| formula | system | method | remark | energy of the crystal that it was cut from relative to the bulk β (C2/m) phase [meV per cation] |
|---|---|---|---|---|
| freestanding (11-20)-oriented α-Ga2O3 (corundum structure, R-3c) film 2 cation layers thick | Miller indices referred to a 5.0 × 5.0 × 13.4 Å cell, clean surface | r2SCAN+rVV10 | not checked against measurements | -1.3 |